First-principles data

1. near-interface oxygen vacancy in a-La₂O₃/a-SiO₂, 5.9 Å into the amorphous SiO2 from interface 1, total charge +1, reaction: Si-H-Si → Si-Si + H on a nearby anion: r²SCAN (remark: one path at one site in one model; the products have a lower arrangement; not checked against measurements) reverse barrier 1.16 eV, E_FS − E_IS 1.23 eV
2. dangling bond of Ge3≡Ge• type near the Ge(001)/HfO₂ interface, 0.6 Å into the Ge from interface 1, the upper (001) face of Ge against HfO2, total charge +1, reaction: Ge-H → bare Ge + H in a nearby bond: HISS (remark: one path at one site in one model; a route with other bond changes is lower; an end point may not be fully relaxed; may include a change elsewhere in the stack; the climb out of an intermediate well exceeds this barrier; more than one step, with one saddle converged; not checked against measurements) reverse barrier 0.72 eV
3. InP(110) surface without adsorbates, reaction CBr4(g) → CBr3* + Br* (dissociative adsorption; CBr3 goes to the P atom and Br to the In atom) at two top atoms that face each other across a trough (bare In and bare P), 1.47 nm² slab cell: HSE06-D3(BJ)//r²SCAN+rVV10 (remark: r2SCAN+rVV10 missed its lab check on barriers; other bonds change too) E_a,rev (largest minimum-to-saddle rise) 2.07 eV
4. near-interface oxygen vacancy in a-Al₂O₃/a-InGaZn₄O₇, 0.4 Å into the amorphous Al2O3 from interface 2, total charge +2, reaction: H in the O vacancy + H on a nearby anion → the vacancy + H2: r²SCAN (remark: one path at one site in one model; an end point may not be fully relaxed; the climb out of an intermediate well exceeds this barrier; more than one step, with one saddle converged; not checked against measurements) reverse barrier 0.08 eV
5. O monovacancy close to the am-SiO₂/beta-Ga₂O₃(2̄01) heterointerface, 5.1 Å into the amorphous SiO2 from interface 1, total charge 0, reaction: Si-Si + a free H atom → Si• + H-Si, or a bridge of H: RPBE (remark: one path at one site in one model; not checked against measurements) reverse barrier 1.19 eV
6. Ge•(Si₂Ge) dangling bond near the relaxed Si₀.₇₅Ge₀.₂₅(001)/SiO₂ boundary, 0.9 Å into the Si0.75Ge0.25 from interface 1, total charge 0, reaction: Ge-H → bare Ge + H in a nearby bond: r²SCAN (remark: one path at one site in one model; the products have a lower arrangement; the same calculation in HSE06 missed its lab check) reverse barrier 0.24 eV, E_FS − E_IS 1.87 eV
7. dimer-reconstructed Si(100)-(2×1) surface with each dimer atom capped by one Cl, etch step (*Ge)2(*SiCl)SiCl + Cl(g) → (*Ge)(*SiCl)SiCl2 + *Ge• (Cl• breaking the Si-Ge back bond, from the Si side; Ge in place of two of the site's Si neighbours), lateral cell area of 1.18 nm²: HSE06-D3(BJ)//r²SCAN+rVV10 with a ωB97M-V cluster correction (remark: r2SCAN+rVV10 missed its lab check on barriers; its electronic state is in doubt; semilocal DFT tends to lower or remove radicals' barriers; the saddle covers only part of the step; the saddle may be that of another motion) reverse barrier 1.46 eV
8. AlN(10-10), with one NH2 on each top Al and one H on each top N, etch step *Al + *NH + HF(g) + NH3(g) → *Al-F + *NH-H + NH3(g) (HF splitting its H-F bond over Al and NH, with NH3 as the proton's relay), 0.93 nm² cell: RPBE//r²SCAN+rVV10 (remark: not checked against measurements; a barrierless path may exist; a higher saddle may lie on the way; other bonds change too; the saddle covers only a later part of the step; the saddle covers only part of the step) backward barrier from a reaction intermediate 0.72 eV
9. near-interface indium dangling bond (backed by two phosphorus atoms and one oxygen atom) in a stack of HfO₂ on indium-terminated InP(001), 0.9 Å into the InP from interface 2, the lower cation-terminated (001) face of InP against HfO2, total charge 0, reaction: In-H → bare In + H in a nearby bond: HSE (remark: one path at one site in one model; the atom ends bonded to another, not bare; the bonds that change differ from those named; the products have a lower arrangement; not checked against measurements) reverse barrier 0.88 eV, E_FS − E_IS 0.97 eV
10. hydroxylated (010) surface of β-Ga₂O₃ with terminal and bridging OH densities of 5.8 and 5.8 nm⁻², respectively, reaction O-In(NMe2)2* + H2O → O-In(NMe2)(OH)* + HNMe2 (co-reactant's ligand exchange; following O-H* + In(NMe2)3 → O-In(NMe2)2* + HNMe2; the grafted In is bonded to one O and two OH of the surface), 1.37 nm² slab cell: RPBE//r²SCAN+rVV10 (remark: r2SCAN+rVV10 missed its lab check on barriers; a barrierless path may exist; a higher saddle may lie on the way; the saddle covers only a later part of the step; the saddle covers only part of the step) backward barrier from the adsorbed products 0.05 eV
11. silanol-terminated alpha-quartz SiO₂ (0001) surface, 9.7 OH nm⁻², all geminal, etch step (*O)2Si(OH)2 + HCl(g) + H2O(g) → (*O)2SiCl(OH) + H2O(g) + H2O(g) (HCl replacing OH, with H2O as the proton's relay), lateral cell area of 1.44 nm²: RPBE//r²SCAN+rVV10 (remark: r2SCAN+rVV10 missed its lab check on barriers; a higher saddle may lie on the way; the saddle covers only a later part of the step; the saddle covers only part of the step) backward barrier from the adsorbed product state 0.74 eV
12. wurtzite ZnO(0001) with a bridging hydroxyl coverage of 5.6 OH/nm², reaction O-H* + ZnMe2 → O-ZnMe* + CH4 (first ligand exchange), 1.08 nm² slab cell: r²SCAN+rVV10 (remark: this method missed its lab check on barriers; a higher saddle may lie on the way; the polar slab has an unscreened field; the saddle covers only a later part of the step; the saddle covers only part of the step) backward barrier from the adsorbed products 0.90 eV
13. Ga dangling bond back-bonded to three N atoms near the interface of SiO₂ on the polar faces of Al₀.₂₅Ga₀.₇₅N, 0.6 Å into the Al0.25Ga0.75N from interface 1, the metal face, (0001), of Al0.25Ga0.75N against SiO2, total charge 0, reaction: among the atoms of Ga-H + HF, a step that breaks Ga-H and F-H and forms Al-F and H-H: r²SCAN (remark: one path at one site in one model; a more direct path may be much lower; an end point may not be fully relaxed; not checked against measurements) reverse barrier 0.69 eV
14. hydroxylated monoclinic HfO₂(1̄11) with 2.3 terminal and 2.3 bridging OH/nm², reaction O-H* + O-Zr(NMe2)3* → (O)2Zr(NMe2)2* + HNMe2 (later ligand exchange; following O-H* + Zr(NMe2)4 → O-Zr(NMe2)3* + HNMe2; the grafted Zr is bonded to two O of the surface), 1.31 nm² slab cell: rev-vdW-DF2//r²SCAN+rVV10 (remark: r2SCAN+rVV10 missed its lab check on barriers; other bonds change too) backward barrier from the adsorbed products 0.81 eV
15. a regular O atom near the interface of Al2O3 on cation-terminated In0.5Ga0.5As(001), 1.5 Å into the amorphous Al2O3 from interface 2, the lower cation-terminated (001) face of In0.5Ga0.5As against Al2O3, total charge +1, reaction: H in a bond of the channel → H on the interface's O: HISS (remark: one path at one site in one model; the bonds that change differ from those named; the products have a lower arrangement; not checked against measurements) reverse barrier 1.96 eV, E_FS − E_IS -0.80 eV
16. amorphous Si2N2O with 1.7 NH2, 3.4 OH and 3.4 NH per nm², etch step (*NH)(*O)SiF2 + HF(g) + H2O(g) → (*NH)SiF3 + *OH + H2O(g) (HF breaking the Si-O back bond, with H2O as the proton's relay; once the site has reacted with 1 HF), at the Si that starts bonded to F at 1.58, F at 1.60, O at 1.62 and N at 1.68 Å, whose 1.62 Å bond breaks, 1.18 nm² cell: RPBE//r²SCAN+rVV10 (remark: r2SCAN+rVV10 missed its lab check on barriers; a higher saddle may lie on the way; a lower path may exist; its edge-sharing tetrahedra may be unusually reactive; one patch of a glass that a learned potential made; one site of one small amorphous model; the saddle covers only a later part of the step; the saddle covers only part of the step; the surface is metastable, as it has a lower form) backward barrier from the surface-bound products 2.92 eV
17. otherwise H-covered Ge(001)-2×1, reaction SiH2Cl2(g) → SiH2Cl* + Cl* (dissociative adsorption; SiH2Cl goes to the Ge atom and Cl to the B atom) at the two atoms of one dimer (bare Ge and bare B), 2.56 nm² cell: HSE06-D3(BJ)//r²SCAN+rVV10 (remark: r2SCAN+rVV10 missed its lab check on barriers; its electronic state is in doubt) reverse barrier 1.21 eV
18. fluorine-terminated diamond(111), one F atom per top C, etch step (*C)3CF + F(g) → (*C)2CF2 + *C• (F• breaking the C-C back bond), lateral cell area of 0.88 nm²: RPBE//r²SCAN+rVV10 (remark: r2SCAN+rVV10 missed its lab check on barriers; its electronic state is in doubt; semilocal DFT tends to lower or remove radicals' barriers) reverse barrier 0.54 eV
19. •Si≡Si3 defect near the SiO₂/Si(001) interface in model 3, 0.8 Å into the Si from interface 2, total charge 0, reaction: Si• + H2O → Si-OH + H: r²SCAN+rVV10 (remark: one path at one site in one model; the bonds that change differ from those named; the released atom ends up bonded, not free; an end point may not be fully relaxed; the path dips below its end; the products have a lower arrangement; not checked against measurements) reverse barrier 0.80 eV
20. anatase TiO₂(001) hydroxylated to 4.7 terminal OH per nm², etch step *Ti + *OH + HI(g) → *Ti-I + H2O(g) (HI turning OH into H2O), lateral cell area of 1.28 nm²: HSE06-D3(BJ)//r²SCAN+rVV10 (remark: not checked against measurements; a barrierless path may exist; a higher saddle may lie on the way; the saddle covers only a later part of the step; the saddle covers only part of the step; the saddle may be that of another motion) backward barrier from the adsorbed product state 0.36 eV
21. clean (111)B surface of GaAs with 2×2 reconstruction, reaction H2O(g) → OH* + H* (dissociative adsorption) at two atoms of one trimer (bare As and bare As), 1.66 nm² slab cell: rev-vdW-DF2//r²SCAN+rVV10 (remark: r2SCAN+rVV10 missed its lab check on barriers; other bonds change too) reverse barrier 0.39 eV
22. Ge•(Si₂Ge) dangling bond near the relaxed Si₀.₅Ge₀.₅(001)/SiO₂ boundary, 0.5 Å into the Si0.5Ge0.5 from interface 2, total charge +1, reaction: Ge-H → bare Ge + H in a nearby bond: HISS (remark: one path at one site in one model; the products have a lower arrangement; the same calculation in HSE06 missed its lab check) reverse barrier 0.67 eV
23. (0001) surface of β-Si₃N₄ covered with NH₂ (6.0 nm⁻²) and NH (6.0 nm⁻²), reaction N-Si(SiCl3)Cl2* + NH2 → N-Si(SiCl3)Cl(NH2)* + Cl (ligand's substitution by a radical; following N-H* + Si2Cl6 → N-Si(SiCl3)Cl2* + HCl; the grafted Si is bonded to one NH of the surface; SiCl3 = trichlorosilyl), periodic cell with a 1.50 nm² cross section: rev-vdW-DF2//r²SCAN+rVV10 (remark: not checked against measurements; a barrierless path may exist; a state is metallic, and so sensitive to the k-mesh) backward activation energy from the adsorbed product complex 1.71 eV, overall ΔE‡ including the desorption step (greatest rise from any state to any that follows it) 1.62 eV
24. an O vacancy near the interface of amorphous La2O3 on amorphous HfO2, 0.5 Å into the amorphous HfO2 from interface 1, total charge +1, reaction: H in the O vacancy → the vacancy + H on a nearby anion: r²SCAN (remark: one path at one site in one model; the end is hardly a minimum; not checked against measurements) reverse barrier 0.00 eV, E_FS − E_IS 2.73 eV
25. α-Al₂O₃(0001), chlorinated, 5.1 terminal Cl plus 5.1 bridging OH per nm², reaction O-H* + Ti(OiPr)4 → O-Ti(OiPr)3* + iPrOH (first ligand exchange), 1.37 nm² slab cell: ωB97M-V//r²SCAN+rVV10 (remark: r2SCAN+rVV10 missed its lab check on barriers; a higher saddle may lie on the way; a lower path may exist; the saddle covers only a later part of the step; the saddle covers only part of the step) backward barrier from the adsorbed products 2.32 eV
26. F-covered Si₀.₅Ge₀.₅(100) surface (2×1, 1 F on each dimer atom), etch step (*Si)GeF3 + HF(g) → *SiH + GeF4(g) (HF breaking the last Ge-Si back bond; once the site has reacted with 2 F2), at the Ge that starts bonded to F at 1.70, F at 1.76, F at 1.76, F at 2.27 and Si at 2.37 Å, whose 2.37 Å bond breaks, 1.22 nm² cell: HSE06-D3(BJ)//r²SCAN+rVV10 (remark: r2SCAN+rVV10 missed its lab check on barriers; may include the relief of strain in an etched pit; one random arrangement of the alloy; other bonds change too) backward barrier from the surface-bound products 2.07 eV